Calculated properties

Crystal & Symmetry & System & Functional & Computed electronic band gap [eV] \\
\hline
GeSi7 & Cm & -2.4% biaxial strain in the (001) plane, other dimensions held & evGW0@r2SCAN & 0.94 \\